An oxygen-site vacancy adjacent to the hydrogen interstitial in bixbyite In2O3 (space group Ia-3, cubic) (charge +1, C1 symmetry) was studied in RPBE at r²SCAN's lattice (remark: the H fills the vacancy), where its defect bond length d_H-In (shortest) equals 2.051 Å.